Calculated properties

PdCr<sub>2</sub>Te<sub>6</sub> (No. 162) by r2SCAN+rVV10 -> modulus of elasticity in shear 12.3 GPa, modulus of elasticity 33.3 GPa, Poisson's ratio (μ) 0.36, density 7.00 g/cm^3, modulus of hydrostatic compression 35.6 GPa, A<sub>U</sub> 1.8
Ti<sub>4</sub>FeCo (No. 65) by DFT-r2SCAN -> modulus of elasticity in shear 72.0 GPa, modulus of elasticity 183 GPa, Poisson's ratio (μ) 0.27, density 5.87 g/cm^3, modulus of hydrostatic compression 134 GPa, A<sub>U</sub> 0.17
CaPd<sub>5</sub>Au<sub>2</sub> (No. 139) by DFT-r2SCAN -> modulus of elasticity in shear 44.6 GPa, modulus of elasticity 121 GPa, Poisson's ratio (μ) 0.36, density 12.2 g/cm^3, modulus of hydrostatic compression 141 GPa, A<sub>U</sub> 1.5
BaCa(SO<sub>4</sub>)<sub>2</sub> (No. 164) by DFT-r2SCAN -> modulus of elasticity in shear 26.4 GPa, modulus of elasticity 68.9 GPa, Poisson's ratio (μ) 0.30, density 3.21 g/cm^3, modulus of hydrostatic compression 57.4 GPa, A<sub>U</sub> 1.2